Simulation summary

With r2SCAN+rVV10, we obtain for the (0001) surface of GaN, three quarters of its topmost gallium atoms capped by OH and the remainder by H₂O, following adsorption of 5.7 HF per square nanometer (1.05 nm² supercell) (remark: a rebuilt layer, which a real surface needn't reach; from a provisional projection; the polar slab has an unscreened field; the starting surface has a lower form) a mean ICOHP per F–Ga bond, added F with 1 Ga neighbours of -5.71 eV and an ICOBI-derived mean bond order of F–Ga bonds formed by added F having 1 Ga in the first coordination shell of 0.49.